Relaxed structures from a DFT study of Ru on Al's site in Al7BN8 (Cm)

They can include metastable forms and reference structures, such as a clean host or a free molecule. Learned potentials proposed many of the starting structures, and made any amorphous part.

A periodic cell (Al41B6N48Ru, atomic moments summing to 2.6 μB), relaxed in r2SCAN with forces of up to 0.12 eV/Å left:
96
Lattice="9.7657 0 0.0055 4.8829 -9.1373 0.0027 -0.0177 0 -10.5579" pbc="T T T"
Al 4.865 -3.051 -10.552
Al 5 -6.094 -10.526
N 12.889 -6.091 -10.54
N 8.008 -3.053 -10.536
Al 9.886 -3.058 -10.532
N 3.127 -0.013 -10.534
Al 4.995 -0.015 -10.545
N 5.527 -7.678 -9.703
N 10.338 -7.593 -9.657
Al 12.202 -7.574 -9.694
Al 7.368 -1.564 -9.65
Al 7.403 -7.658 -9.623
Al 2.479 -4.603 -9.642
N 10.363 -4.603 -9.63
N 5.476 -4.549 -9.629
Al 7.357 -4.541 -9.639
N 5.494 -1.554 -9.642
Al 2.494 -1.5 -9.639
N 10.379 -1.516 -9.635
Al 9.808 -4.536 -7.854
Al 4.979 -1.521 -7.858
Al 9.817 -1.523 -7.865
Ru 4.737 -7.81 -7.849
N 7.958 -7.752 -7.785
Al 9.873 -7.611 -7.85
N 12.576 -7.348 -7.817
N 3.01 -4.663 -7.796
Al 4.935 -4.6 -7.85
N 7.9 -4.452 -7.796
N 7.901 -1.681 -7.802
N 3.081 -1.403 -7.802
Al 7.367 -6.117 -6.976
N 10.537 -6.042 -6.99
B 12.148 -6.014 -7
N 5.699 -3.058 -7.012
B 7.319 -3.072 -7
Al 2.492 -3.022 -6.981
N 10.414 -3.03 -6.994
N 0.972 -0.083 -6.976
B 2.54 -0.016 -6.989
N 5.556 -0.003 -6.991
Al 7.394 -0.012 -7.007
N 5.534 -6.069 -6.943
N 12.726 -6.071 -5.391
N 7.862 -3.054 -5.398
N 3.02 -0.002 -5.375
N 12.926 -9.126 -5.278
Al 4.866 -6.09 -5.256
Al 5.014 -3.051 -5.254
N 3.136 -3.04 -5.255
Al 9.761 -3.045 -5.278
Al 4.904 0 -5.27
N 8.01 -6.096 -5.245
Al 9.879 -6.08 -5.239
Al 0.159 -0.004 -5.239
Al 7.387 -7.584 -4.353
N 10.389 -7.634 -4.355
Al 12.265 -7.635 -4.374
Al 7.37 -4.606 -4.362
Al 2.49 -4.525 -4.362
Al 2.51 -1.555 -4.358
N 10.391 -1.554 -4.35
N 5.514 -1.5 -4.359
Al 7.392 -1.493 -4.378
N 5.503 -7.592 -4.343
N 5.491 -4.591 -4.339
N 10.375 -4.533 -4.347
Al 4.959 -7.634 -2.567
Al 9.844 -7.604 -2.577
Al 4.958 -4.557 -2.568
Al 9.838 -4.58 -2.574
Al 4.966 -1.54 -2.582
Al 9.846 -1.522 -2.577
N 12.806 -7.742 -2.524
N 7.927 -7.493 -2.508
N 7.922 -4.702 -2.515
N 3.042 -4.439 -2.519
N 3.049 -1.652 -2.517
N 7.929 -1.401 -2.529
N 5.706 -6.095 -1.727
B 7.338 -6.098 -1.712
N 10.43 -6.091 -1.713
Al 12.27 -6.088 -1.711
B 2.461 -3.051 -1.717
Al 7.388 -3.051 -1.705
N 10.593 -3.05 -1.729
N 5.548 -3.047 -1.707
N 0.66 -0.014 -1.72
Al 2.501 -0.006 -1.697
N 5.709 -0.003 -1.743
B 7.336 -0.004 -1.733
N 7.862 -6.094 -0.114
N 2.986 -3.054 -0.119
N 7.856 -0.005 -0.13
Al 9.754 -6.087 -0.004
Al 9.755 -0.034 0

A periodic cell (Al41B6N48Ru, charge +2, atomic moments summing to 0.8 μB), relaxed in r2SCAN with forces of up to 0.21 eV/Å left:
96
Lattice="9.7657 0 0.0055 4.8829 -9.1373 0.0027 -0.0177 0 -10.5579" pbc="T T T"
Al 4.857 -3.042 -10.552
N 12.895 -6.099 -10.523
N 8.009 -3.062 -10.536
Al 9.884 -3.057 -10.536
N 3.146 -0.014 -10.544
Al 5.019 -0.011 -10.543
N 5.553 -7.678 -9.753
Al 12.263 -7.643 -9.752
Al 7.459 -7.641 -9.69
Al 7.359 -4.544 -9.651
Al 7.357 -1.58 -9.661
N 10.387 -7.588 -9.618
Al 2.466 -4.612 -9.638
N 5.465 -4.554 -9.617
N 10.364 -4.597 -9.617
N 5.487 -1.553 -9.63
Al 2.488 -1.486 -9.644
N 10.362 -1.499 -9.626
N 13.032 -7.927 -8.061
Ru 5.116 -7.675 -7.884
Al 4.919 -4.525 -7.857
Al 9.8 -4.525 -7.863
Al 9.779 -1.593 -7.879
Al 4.974 -1.5 -7.857
N 7.884 -7.725 -7.797
Al 9.868 -7.598 -7.841
N 7.897 -4.462 -7.8
N 7.891 -1.743 -7.796
N 3.062 -1.374 -7.788
N 2.992 -4.668 -7.731
N 10.447 -9.112 -6.991
Al 7.409 -6.069 -6.965
N 5.513 -6.045 -6.957
N 10.607 -6.023 -6.967
B 7.325 -3.066 -6.994
N 5.687 -3.046 -6.999
N 10.416 -3.041 -6.978
N 0.905 -0.093 -6.987
Al 7.399 -0.117 -6.984
B 2.536 -0.045 -6.967
Al 2.484 -2.967 -6.947
B 12.075 -5.671 -6.757
N 7.881 -9.133 -5.4
N 12.704 -6.016 -5.395
N 7.85 -3.05 -5.399
Al 9.779 -9.129 -5.264
N 12.895 -9.129 -5.262
Al 9.744 -3.041 -5.261
Al 4.839 -6.064 -5.219
N 7.999 -6.083 -5.245
Al 9.862 -6.074 -5.201
N 3.126 -3.025 -5.236
Al 5.002 -3.03 -5.241
Al 0.101 -0.007 -5.208
N 5.481 -7.578 -4.374
Al 7.374 -7.579 -4.36
N 10.369 -7.625 -4.353
Al 12.233 -7.64 -4.369
N 5.494 -1.488 -4.354
Al 7.369 -1.497 -4.362
N 10.386 -1.547 -4.356
N 5.486 -4.581 -4.35
Al 7.368 -4.589 -4.35
Al 2.471 -4.469 -4.295
N 10.366 -4.526 -4.332
Al 2.502 -1.537 -4.343
Al 4.949 -7.626 -2.582
Al 9.837 -7.605 -2.568
Al 9.825 -4.579 -2.555
Al 4.957 -4.546 -2.567
Al 4.953 -1.534 -2.573
Al 9.839 -1.524 -2.581
N 12.803 -7.731 -2.54
N 7.918 -7.487 -2.522
N 7.913 -4.703 -2.515
N 3.043 -4.432 -2.492
N 3.038 -1.655 -2.507
N 7.922 -1.409 -2.538
N 5.71 -6.093 -1.746
B 7.344 -6.091 -1.734
N 10.43 -6.092 -1.708
Al 12.268 -6.09 -1.705
Al 7.382 -3.05 -1.702
B 2.452 -3.043 -1.704
N 5.543 -3.042 -1.703
N 10.591 -3.045 -1.725
N 0.667 -0.004 -1.741
Al 2.508 -0.003 -1.708
N 5.708 -0.001 -1.746
B 7.333 -0.033 -1.749
N 7.856 -0.048 -0.191
N 7.881 -6.085 -0.125
N 2.977 -3.052 -0.09
Al 9.736 -0.063 -0.052
Al 5.011 -6.062 -0.014
Al 9.78 -6.086 0.003

A periodic cell (Al41B6N48Ru, charge +5), relaxed in r2SCAN with forces of up to 0.50 eV/Å left:
96
Lattice="9.7657 0 0.0055 4.8829 -9.1373 0.0027 -0.0177 0 -10.5579" pbc="T T T"
N 12.909 -6.102 -10.518
N 8.019 -3.066 -10.532
N 3.131 -0.015 -10.543
Al 12.193 -7.633 -9.854
Al 7.551 -7.656 -9.65
Al 7.332 -1.595 -9.686
N 5.535 -7.676 -9.637
N 10.362 -7.591 -9.632
Al 2.461 -4.604 -9.635
N 5.469 -4.552 -9.612
N 10.359 -4.602 -9.61
Al 7.359 -4.539 -9.647
N 5.471 -1.56 -9.64
Al 2.496 -1.488 -9.65
N 10.376 -1.505 -9.626
N 12.962 -7.835 -8.043
Ru 4.953 -7.709 -7.909
Al 4.907 -4.513 -7.87
Al 9.806 -4.538 -7.857
Al 9.717 -1.682 -7.935
Al 5.016 -1.524 -7.868
N 7.986 -7.763 -7.767
Al 9.954 -7.579 -7.835
N 7.881 -4.477 -7.784
N 7.858 -1.748 -7.82
N 3.078 -1.316 -7.772
N 3 -4.654 -7.726
B 7.852 -9.131 -6.979
N 10.454 -9.123 -6.989
N 5.483 -6.159 -7.022
Al 7.45 -6.11 -6.966
N 10.627 -6.017 -6.959
N 5.69 -3.07 -6.99
B 7.314 -3.104 -6.964
N 10.417 -3.034 -6.983
N 0.501 -0.018 -7.04
Al 2.484 -2.94 -6.938
Al 7.374 -0.18 -6.944
B 12.083 -5.643 -6.743
N 7.908 -9.117 -5.453
N 12.722 -6.013 -5.402
N 7.852 -3.046 -5.401
N 7.994 -6.084 -5.252
Al 9.749 -3.036 -5.259
Al 9.832 -9.125 -5.235
N 12.856 -9.122 -5.242
Al 4.84 -6.065 -5.194
Al 9.861 -6.063 -5.195
N 3.13 -3.017 -5.241
Al 4.998 -3.033 -5.232
Al 0.043 -0.002 -5.127
N 5.493 -7.58 -4.378
Al 7.387 -7.57 -4.359
Al 12.219 -7.616 -4.357
N 5.496 -4.586 -4.363
Al 2.512 -1.537 -4.352
N 10.396 -1.534 -4.365
N 10.363 -7.611 -4.342
Al 7.376 -4.591 -4.346
Al 2.472 -4.454 -4.293
N 10.369 -4.52 -4.335
N 5.492 -1.493 -4.344
Al 7.361 -1.514 -4.34
Al 4.95 -7.619 -2.576
Al 9.836 -7.595 -2.558
Al 9.827 -4.575 -2.557
Al 4.962 -4.538 -2.576
Al 4.953 -1.538 -2.564
Al 9.854 -1.528 -2.58
N 12.801 -7.733 -2.533
N 7.919 -7.487 -2.523
N 7.915 -4.713 -2.511
N 3.049 -4.423 -2.494
N 3.04 -1.643 -2.514
N 7.932 -1.396 -2.526
B 7.346 -6.095 -1.754
B 7.334 -0.021 -1.797
N 5.552 -9.13 -1.734
Al 7.393 -9.135 -1.71
N 10.604 -9.135 -1.743
N 5.716 -6.098 -1.747
N 10.432 -6.086 -1.698
Al 12.27 -6.071 -1.717
Al 7.388 -3.058 -1.699
B 2.454 -3.034 -1.709
N 5.55 -3.045 -1.705
N 10.599 -3.043 -1.733
N 7.871 -0.047 -0.156
N 7.851 -6.102 -0.103
N 2.974 -3.053 -0.088
Al 9.737 -0.116 -0.077
Al 9.765 -6.07 -0.002
Al 5.017 -6.019 -0.039
Al 9.911 -3.072 0.006
Al 4.865 -3.047 -0.008
Al 5.023 -0.027 0.001

A periodic cell (Al41B6N48Ru, charge +4, atomic moments summing to 0.8 μB), relaxed in r2SCAN with forces of up to 0.60 eV/Å left:
96
Lattice="9.7657 0 0.0055 4.8829 -9.1373 0.0027 -0.0177 0 -10.5579" pbc="T T T"
Al 9.892 -3.068 -10.551
N 12.906 -6.103 -10.518
N 8.017 -3.07 -10.536
N 3.141 -0.015 -10.544
Al 12.216 -7.644 -9.831
Al 7.525 -7.659 -9.656
Al 7.356 -4.544 -9.651
Al 7.338 -1.591 -9.691
Al 2.495 -1.484 -9.652
N 5.563 -7.668 -9.646
N 10.374 -7.592 -9.631
Al 2.461 -4.609 -9.639
N 5.465 -4.553 -9.615
N 10.359 -4.601 -9.611
N 5.476 -1.559 -9.642
N 10.373 -1.504 -9.629
N 12.93 -7.845 -8.038
Ru 4.946 -7.708 -7.894
Al 4.906 -4.522 -7.869
Al 9.803 -4.535 -7.858
Al 9.713 -1.666 -7.932
Al 5.022 -1.522 -7.868
N 7.986 -7.762 -7.766
Al 9.955 -7.58 -7.839
N 7.881 -4.479 -7.788
N 7.85 -1.748 -7.825
N 3.079 -1.317 -7.771
N 2.995 -4.648 -7.728
B 7.85 -9.127 -6.98
N 10.451 -9.124 -6.986
N 5.49 -6.134 -7.019
Al 7.438 -6.11 -6.962
N 10.625 -6.015 -6.96
N 5.685 -3.071 -6.992
B 7.31 -3.099 -6.972
N 10.414 -3.032 -6.986
N 0.474 -0.047 -7.031
Al 2.481 -2.94 -6.939
Al 7.379 -0.161 -6.949
B 12.084 -5.646 -6.747
N 7.911 -9.117 -5.451
N 12.722 -6.01 -5.402
N 7.85 -3.047 -5.404
Al 9.747 -3.032 -5.261
Al 9.833 -9.124 -5.235
N 12.855 -9.124 -5.238
Al 4.846 -6.068 -5.205
N 7.996 -6.083 -5.248
Al 9.861 -6.063 -5.196
N 3.126 -3.015 -5.24
Al 4.996 -3.035 -5.235
Al 4.931 -9.135 -5.137
N 5.494 -7.579 -4.373
Al 7.386 -7.57 -4.355
Al 12.225 -7.617 -4.353
N 5.494 -4.587 -4.362
Al 2.511 -1.533 -4.351
N 10.395 -1.532 -4.362
N 10.367 -7.609 -4.346
Al 7.374 -4.59 -4.347
Al 2.473 -4.457 -4.293
N 10.368 -4.517 -4.336
N 5.491 -1.496 -4.347
Al 7.362 -1.512 -4.341
Al 4.952 -7.62 -2.575
Al 9.84 -7.599 -2.56
Al 9.828 -4.577 -2.558
Al 4.962 -4.544 -2.573
Al 4.953 -1.535 -2.566
Al 9.849 -1.525 -2.577
N 12.807 -7.729 -2.534
N 7.923 -7.487 -2.523
N 7.915 -4.713 -2.513
N 3.05 -4.425 -2.494
N 3.039 -1.644 -2.514
N 7.932 -1.406 -2.532
B 7.339 -0.029 -1.77
N 5.556 -9.131 -1.73
Al 7.396 -9.134 -1.708
N 5.715 -6.096 -1.744
B 7.344 -6.097 -1.744
N 10.434 -6.087 -1.702
Al 12.271 -6.076 -1.711
Al 7.387 -3.058 -1.703
B 2.452 -3.039 -1.711
N 5.549 -3.045 -1.707
N 10.598 -3.043 -1.733
N 5.718 0 -1.747
N 7.872 -0.049 -0.179
N 7.864 -6.102 -0.104
N 2.974 -3.053 -0.086
Al 9.742 -0.094 -0.066
Al 9.77 -6.077 -0.002
Al 5.015 -6.038 -0.028
Al 4.867 -3.048 -0.008
Al 5.027 -0.023 0.001

A periodic cell (Al41B6N48Ru, charge -5), relaxed in r2SCAN with forces of up to 0.32 eV/Å left:
96
Lattice="9.7657 0 0.0055 4.8829 -9.1373 0.0027 -0.0177 0 -10.5579" pbc="T T T"
Al 5.05 -6.14 -10.506
N 8.004 -3.081 -10.528
Al 9.883 -3.043 -10.528
N 3.173 -0.022 -10.524
Al 5.037 -0.038 -10.548
Al 14.595 -9.109 -10.441
N 5.683 -7.657 -9.718
Al 12.346 -7.673 -9.657
N 10.422 -7.62 -9.69
Al 2.514 -4.618 -9.681
Al 7.484 -7.659 -9.589
N 5.495 -4.56 -9.623
Al 7.377 -4.575 -9.631
N 10.393 -4.595 -9.642
N 5.519 -1.582 -9.643
Al 7.405 -1.566 -9.616
Al 2.503 -1.487 -9.613
N 10.404 -1.532 -9.646
Ru 4.454 -7.863 -7.987
Al 9.791 -4.472 -7.861
Al 5.016 -1.531 -7.855
Al 9.763 -1.33 -7.889
N 8.073 -7.74 -7.772
Al 10.059 -7.571 -7.846
N 3.005 -4.589 -7.835
Al 4.926 -4.639 -7.831
N 7.897 -4.494 -7.8
N 7.853 -1.827 -7.762
N 3.131 -1.397 -7.8
N 12.374 -7.217 -7.734
Al 7.487 -0.028 -7.06
B 7.438 -9.126 -6.997
Al 7.345 -6.163 -6.97
N 10.477 -5.931 -6.968
B 12.117 -5.937 -6.987
N 5.68 -3.079 -7.002
B 7.316 -3.106 -7.015
Al 2.479 -2.983 -6.987
N 10.395 -2.949 -7.022
N 1.045 -0.052 -6.977
N 5.611 -0.025 -6.994
N 5.534 -6.064 -6.925
N 12.686 -6.006 -5.494
N 7.876 -3.076 -5.382
Al 5.032 -9.081 -5.341
N 7.963 -9.133 -5.35
Al 9.843 -9.126 -5.274
Al 4.998 -3.058 -5.255
Al 9.779 -3.012 -5.288
N 12.901 -9.123 -5.242
Al 4.83 -6.093 -5.241
N 8.012 -6.1 -5.221
Al 9.879 -6.048 -5.227
N 3.118 -3.035 -5.239
N 10.418 -7.608 -4.366
Al 2.495 -1.528 -4.357
N 5.513 -1.513 -4.356
Al 7.397 -1.501 -4.38
N 10.379 -1.509 -4.356
N 5.531 -7.607 -4.348
Al 7.396 -7.597 -4.337
Al 12.335 -7.546 -4.322
Al 2.542 -4.581 -4.286
N 5.508 -4.566 -4.339
Al 7.37 -4.608 -4.345
N 10.391 -4.503 -4.339
Al 9.903 -7.626 -2.579
Al 4.853 -7.538 -2.592
Al 4.843 -4.693 -2.593
Al 9.893 -4.559 -2.563
Al 4.93 -1.585 -2.584
N 7.914 -1.516 -2.553
Al 9.818 -1.463 -2.571
N 12.726 -7.98 -2.464
N 7.98 -7.49 -2.496
N 7.973 -4.721 -2.507
N 3.02 -1.571 -2.51
N 2.965 -4.219 -2.43
Al 12.403 -6.117 -1.881
N 5.667 -0.073 -1.756
N 5.507 -9.093 -1.694
Al 7.351 -9.087 -1.664
N 5.814 -6.099 -1.686
B 7.398 -6.105 -1.691
N 10.502 -6.092 -1.745
N 5.525 -3.112 -1.729
Al 7.373 -3.108 -1.706
B 2.443 -2.973 -1.7
N 10.562 -2.99 -1.714
B 7.326 -0.105 -1.735
N 7.827 -0.109 -0.225
N 7.972 -6.094 -0.103
N 2.999 -3.017 -0.089
Al 9.859 -6.107 -0.018
N 12.946 -6.116 -0.04
Al 4.894 -3.074 -0.001

A periodic cell (Al41B6N48Ru, charge -4, atomic moments summing to 0.8 μB), relaxed in r2SCAN with forces of up to 0.32 eV/Å left:
96
Lattice="9.7657 0 0.0055 4.8829 -9.1373 0.0027 -0.0177 0 -10.5579" pbc="T T T"
Al 5.059 -0.009 -10.552
Al 5.019 -6.129 -10.501
N 12.896 -6.095 -10.535
Al 4.878 -3.045 -10.548
N 8.012 -3.047 -10.536
Al 9.89 -3.045 -10.531
N 3.192 -0.028 -10.544
Al 14.591 -9.101 -10.421
N 5.687 -7.633 -9.797
N 10.409 -7.598 -9.686
N 5.538 -1.557 -9.661
N 10.415 -1.537 -9.661
Al 7.466 -7.662 -9.607
Al 12.352 -7.649 -9.574
Al 2.487 -4.615 -9.623
N 10.371 -4.594 -9.63
N 5.479 -4.541 -9.643
Al 7.36 -4.546 -9.641
Al 2.509 -1.492 -9.635
Al 7.43 -1.509 -9.612
Ru 4.45 -7.905 -7.962
Al 9.765 -4.462 -7.852
Al 5.028 -1.532 -7.868
Al 9.75 -1.321 -7.895
N 8.078 -7.75 -7.787
Al 10.097 -7.569 -7.829
N 2.99 -4.597 -7.786
Al 4.913 -4.639 -7.85
N 7.878 -4.502 -7.812
N 7.831 -1.843 -7.759
N 3.146 -1.416 -7.835
N 12.29 -7.219 -7.674
B 7.44 -9.125 -7.025
Al 7.343 -6.177 -7.003
N 5.531 -6.081 -6.982
B 12.073 -5.951 -6.951
N 5.663 -3.094 -7.01
B 7.29 -3.113 -7.035
Al 2.455 -2.959 -7.004
N 10.374 -2.945 -7.024
N 1.084 -0.1 -6.965
N 5.596 -0.041 -6.985
Al 7.487 -0.016 -7.05
N 10.457 -5.904 -6.93
Al 4.975 -9.06 -5.41
N 7.845 -3.088 -5.375
N 7.959 -9.126 -5.331
Al 4.844 -6.116 -5.328
N 12.704 -6.02 -5.333
Al 4.974 -3.06 -5.273
N 3.094 -3.012 -5.255
Al 9.742 -2.996 -5.303
Al 4.938 0 -5.284
N 7.971 -6.101 -5.232
Al 9.827 -6.042 -5.221
N 7.963 -0.017 -5.214
N 5.481 -7.589 -4.352
Al 7.36 -7.602 -4.363
N 10.375 -7.603 -4.361
Al 12.254 -7.624 -4.39
Al 7.332 -4.612 -4.368
Al 2.466 -1.508 -4.379
N 5.492 -1.527 -4.357
Al 7.368 -1.522 -4.384
N 10.353 -1.496 -4.373
N 5.455 -4.595 -4.347
Al 2.469 -4.497 -4.347
N 10.351 -4.493 -4.334
Al 4.956 -7.642 -2.57
Al 9.832 -7.602 -2.589
Al 4.949 -4.563 -2.573
Al 9.825 -4.563 -2.57
Al 4.935 -1.54 -2.595
Al 9.83 -1.491 -2.592
N 7.917 -1.436 -2.557
N 12.803 -7.725 -2.549
N 7.918 -7.493 -2.507
N 7.913 -4.692 -2.52
N 3.031 -4.429 -2.508
N 3.023 -1.646 -2.521
N 5.691 -0.006 -1.788
B 7.341 -0.022 -1.755
Al 7.357 -9.134 -1.663
N 5.708 -6.079 -1.741
B 7.342 -6.092 -1.7
N 10.432 -6.084 -1.731
Al 12.277 -6.105 -1.694
B 2.459 -3.047 -1.711
N 5.54 -3.043 -1.717
Al 7.384 -3.04 -1.698
N 10.585 -3.042 -1.735
N 0.638 -0.013 -1.693
N 7.831 -0.032 -0.274
N 7.918 -6.072 -0.137
N 2.998 -3.057 -0.127
Al 9.803 -6.099 0.006

A periodic cell (Al41B6N48Ru, charge -1, atomic moments summing to 1.7 μB), relaxed in r2SCAN with forces of up to 0.35 eV/Å left:
96
Lattice="9.7657 0 0.0055 4.8829 -9.1373 0.0027 -0.0177 0 -10.5579" pbc="T T T"
Al 5.003 -6.123 -10.539
N 12.895 -6.099 -10.539
N 8.011 -3.042 -10.539
Al 9.886 -3.017 -10.539
N 3.12 -0.002 -10.507
Al 9.705 -0.002 -10.55
Al 2.469 -4.608 -9.657
Al 7.353 -4.536 -9.654
N 5.487 -7.66 -9.637
Al 7.397 -7.655 -9.636
Al 12.195 -7.548 -9.617
N 5.48 -4.596 -9.643
N 10.362 -4.544 -9.642
Al 7.312 -1.593 -9.619
Al 2.514 -1.488 -9.639
N 10.369 -1.482 -9.633
N 10.362 -7.347 -9.493
N 5.478 -1.794 -9.495
Al 4.947 -7.608 -7.862
Al 4.945 -4.583 -7.868
Al 9.828 -4.56 -7.867
Al 9.828 -1.534 -7.858
N 7.892 -7.746 -7.768
Al 9.803 -7.609 -7.809
N 12.799 -7.49 -7.784
N 3.024 -4.693 -7.807
N 7.908 -4.453 -7.805
N 7.914 -1.655 -7.786
Al 4.922 -1.531 -7.81
N 3.01 -1.398 -7.769
N 5.528 -6.095 -6.994
Al 7.365 -6.092 -6.978
N 10.584 -6.063 -6.979
B 12.207 -6.086 -6.987
Al 2.481 -3.052 -6.979
N 5.7 -3.076 -6.982
B 7.322 -3.057 -6.986
N 10.409 -3.047 -6.992
N 0.806 -0.002 -7.011
B 2.438 -0.007 -6.993
N 5.53 0 -6.984
Al 7.37 -0.003 -6.986
N 12.749 -6.089 -5.392
N 7.864 -3.054 -5.396
N 2.982 -0.004 -5.389
Al 4.878 -6.1 -5.279
N 8.008 -6.086 -5.253
N 3.125 -3.057 -5.254
Al 5 -3.072 -5.252
Al 9.76 -3.041 -5.275
Al 0.121 -0.002 -5.261
Al 4.882 -0.002 -5.264
N 8.008 -0.003 -5.255
Al 9.883 -6.068 -5.25
N 5.509 -7.596 -4.368
Al 7.387 -7.588 -4.365
N 10.37 -7.613 -4.38
Al 12.25 -7.641 -4.375
Al 7.374 -4.602 -4.36
Al 2.491 -4.542 -4.363
Al 2.503 -1.555 -4.368
N 5.487 -1.528 -4.381
Al 7.367 -1.502 -4.377
N 10.391 -1.546 -4.364
N 5.494 -4.611 -4.349
N 10.377 -4.529 -4.346
N 12.851 -7.727 -2.552
Al 4.987 -7.627 -2.59
Al 9.832 -7.596 -2.583
Al 4.96 -4.567 -2.576
Al 9.84 -4.573 -2.573
Al 4.952 -1.545 -2.585
Al 9.87 -1.515 -2.586
N 7.969 -1.417 -2.554
N 7.918 -7.492 -2.521
N 7.925 -4.691 -2.522
N 3.045 -4.453 -2.525
N 3.037 -1.653 -2.524
N 5.831 -0.001 -2.047
B 7.361 -0.002 -1.865
N 5.712 -6.097 -1.741
B 7.336 -6.094 -1.709
N 10.432 -6.083 -1.719
Al 12.273 -6.106 -1.702
B 2.456 -3.052 -1.712
N 5.551 -3.057 -1.719
Al 7.393 -3.037 -1.705
N 10.597 -3.043 -1.74
N 0.661 -0.002 -1.706
Al 2.527 -0.004 -1.669
N 7.854 -6.082 -0.134
N 2.972 -3.063 -0.136
N 7.768 -0.002 -0.133
Al 9.743 -6.05 -0.004
Al 4.861 -3.092 -0.005
Ru 5.3 -0.004 -0.035

A periodic cell (Al41B6N48Ru, charge +1), relaxed in r2SCAN with forces of up to 0.37 eV/Å left:
96
Lattice="9.7657 0 0.0055 4.8829 -9.1373 0.0027 -0.0177 0 -10.5579" pbc="T T T"
N 8.049 -9.136 -10.516
Al 14.602 -9.134 -10.546
Al 5.011 -6.096 -10.542
N 12.898 -6.082 -10.538
N 8.015 -3.054 -10.541
Al 9.893 -3.039 -10.538
N 5.476 -7.648 -9.638
Al 7.373 -7.644 -9.637
N 10.38 -7.476 -9.58
Al 12.281 -7.533 -9.606
Al 2.472 -4.602 -9.644
N 10.36 -4.587 -9.634
N 5.477 -4.548 -9.637
Al 7.354 -4.535 -9.642
N 5.498 -1.658 -9.584
Al 7.4 -1.602 -9.608
Al 2.49 -1.49 -9.641
N 10.358 -1.484 -9.638
Al 4.938 -4.583 -7.858
Al 9.821 -4.55 -7.854
N 7.895 -7.736 -7.789
Al 4.956 -7.604 -7.849
Al 9.789 -7.61 -7.805
N 12.803 -7.487 -7.784
N 3.022 -4.697 -7.803
N 7.905 -4.439 -7.801
N 7.918 -1.65 -7.786
Al 4.908 -1.523 -7.809
Al 9.837 -1.531 -7.849
N 3.014 -1.399 -7.791
N 10.412 -9.135 -7.004
N 5.53 -6.087 -6.994
Al 7.366 -6.082 -6.976
N 10.581 -6.083 -7.014
B 12.213 -6.083 -6.988
Al 2.481 -3.054 -6.979
B 7.329 -3.055 -6.992
N 5.696 -3.049 -7.016
N 10.412 -3.045 -6.99
N 0.812 0.001 -7.013
B 2.434 -0.003 -6.992
Al 7.375 0.001 -6.982
N 12.738 -6.085 -5.396
N 7.854 -3.049 -5.399
N 2.976 -0.001 -5.405
Al 5 -9.135 -5.258
Al 9.756 -9.135 -5.277
Al 4.872 -6.091 -5.279
N 8.014 -6.091 -5.254
Al 9.889 -6.078 -5.259
Al 5.007 -3.056 -5.26
N 3.132 -3.045 -5.258
Al 9.753 -3.045 -5.276
N 8.008 0 -5.259
N 5.491 -7.589 -4.361
Al 7.365 -7.585 -4.38
N 10.377 -7.633 -4.368
Al 12.261 -7.642 -4.378
N 5.491 -4.596 -4.357
Al 7.371 -4.603 -4.368
Al 2.488 -4.532 -4.37
N 10.374 -4.539 -4.354
Al 2.481 -1.553 -4.382
N 5.494 -1.499 -4.37
Al 7.378 -1.495 -4.378
N 10.372 -1.545 -4.361
Al 4.976 -7.622 -2.584
Al 9.793 -7.556 -2.621
Al 4.953 -4.562 -2.586
Al 9.835 -4.571 -2.583
Al 4.91 -1.578 -2.622
Al 9.86 -1.513 -2.583
N 12.822 -7.747 -2.531
N 7.905 -7.489 -2.527
N 7.916 -4.692 -2.52
N 3.035 -4.447 -2.523
N 3.022 -1.648 -2.529
N 7.942 -1.387 -2.531
N 10.658 -9.135 -1.872
B 12.277 -9.136 -1.826
N 5.541 -9.136 -1.697
N 5.705 -6.085 -1.742
B 7.324 -6.08 -1.722
N 10.421 -6.095 -1.715
Al 12.268 -6.097 -1.701
B 2.441 -3.058 -1.723
N 5.539 -3.038 -1.717
Al 7.387 -3.04 -1.706
N 10.588 -3.047 -1.738
Al 2.513 0 -1.692
N 12.642 -9.136 -0.11
N 7.844 -6.086 -0.125
N 2.961 -3.051 -0.129
Ru 10.188 -9.134 -0.015
Al 9.721 -6.038 -0.019
Al 4.837 -3.096 -0.022
